## niobium gallium carbide MAX phase, Au dopant on a Nb site, 25% Au
r²SCAN results
density of states within about 0.4 eV of the Fermi level: 0.426 states/eV per atom

## tetragonal IrCo8 [I4/mmm], (001) face, 3.5 Å film
HSEsol results
calculated band gap: 0.00 eV

## CaIrO3-type magnesium metagermanate, C dopant on an O site (4-fold site), 1 in 30
r²SCAN results
remark: doubtful: two programs disagree under PBEsol
largest spin moment on one atom: 1.088 μB

## LaAgSeTe [P21/c], S substituting for Te, 1 in 8
HSE results
calculated widest gap near the Fermi level: 1.381 eV
calculated gap between filled and empty levels: 1.381 eV

## Zr2VCo3 [P63/mmc], (10-10) surface, 13.0 Å film
HSE results
work function: 3.48 eV

## monoclinic Hf3Zr3Ti2N8 [Cm], neutral N interstitial, 48-atom cell, from the pure elements
HSE results
remark: doubtful: it includes the strain energy of another functional's geometry
formation energy: 2.81 eV

## tetragonal CaIr2Zn4 [I4/mmm], (101) face, 12.3 Å film
HSE results
remark: doubtful: it includes the strain energy of another functional's geometry
surface energy: 1.43 J/m²

## tetragonal CaNiCN [P4/nmm], (100) face, 6.8 Å film
r²SCAN results
work function: 2.89 eV